We ran PBEsol on Seᵢ⁰ in ordered Hf₀.₈Zr₀.₂Se₁.₂Te₀.₈ (P3m1) (45-atom cell, from the pure elements) (remark: doubtful: it includes the strain energy of another functional's geometry) and found that its energy of formation is 1.17 eV.

We ran MS-B86bl on ZrPtSi₂ (Cmcm) (remark: doubtful: it includes the strain energy of another functional's geometry) and found that its formation energy from the elements is -0.85 eV atom⁻¹.

When C_N in BaZrN₂ (I-42d) (6.25% C) is calculated with r2SCAN, the lattice parameter a is 6.010 Å, the lattice parameter c is 8.700 Å, the ⟨d⟩ from the doped site to its 2 NNs is 2.206 Å and the ΔV_atom/V_atom is 1.057 %.

When BaPdCl₄(010) (Pbcn) (12.4 Å film) is calculated with HSE06, the average distance from each atom to its closest neighbor is 2.445 Å, the film thickness measured between the outermost atomic centers is 10.61 Å and the minimum interatomic distance is 2.308 Å.

When Sc3SiC (Pm-3m) is calculated with HISS, the DOS within ~0.4 eV of E_F is 0.378 states/eV per atom.

We ran r2SCAN on Vac_Y⁰ in YAgZrS₄ (Imma) (28-atom cell, from the pure elements) and found that its energy of formation is 9.44 eV.

We ran MS-PBEl on MgPtIn (F-43m) and found that its cell volume per atom is 21.1 Å³/atom.

When In_Ga in Zr₂GaC (R3m) (1 in 7) is calculated with vdW-DF2, the DOS within ~0.4 eV of E_F is 0.452 states/eV per atom.

We ran HSE06 on La₃ScZn₄ (P4/mmm) and found that its DOS within ~0.4 eV of E_F is 0.841 states/eV per atom.

When RuPd₅GeSi₂(110) (Amm2) (5.2 Å film) is calculated with PBEsol, the DOS within ~0.2 eV of E_F is 0.482 states/eV per atom.

When Y₃MnAl₃Ge₂(10-10) (P-62m) (6.0 Å film) is calculated with r2SCAN (remark: not the ground state), the γ_surf is 1.30 J m⁻².

We ran HSE06 on ordered Sn₀.₅Ge₀.₅Te(010) (Cm) (4.3 Å film) and found that its electron affinity (EA) is 3.77 eV.